Computed values

We ran LDA+U on H4CoO2Br2 (space group C2/m) and found that its calculated energy gap between occupied and unoccupied states is 2.552 eV. We ran DFT-PBEsol on In substituting for Zn in Ba3Sr3AgZn2 (space group P31m) (1 in 6) and found that its density of electronic states g(E) within roughly 0.4 eV on either side of the Fermi level is 1.171 states/eV per atom. When a slab model of the (100) surface of Co5Cr (about 7 Å thick ({110} on the underlying cubic axes), with Fe for the outermost Co) is calculated with PBEsol+DMFT, the largest local d moment surviving at long times in the paramagnet is 2.009 μ_B, the largest instantaneous d-shell moment m_inst is 2.494 μ_B and the quasiparticle mass renormalization is 2.954. We ran HISS on HgAu4Hf (space group C2/m) and found that its calculated band gap is 0.00 eV.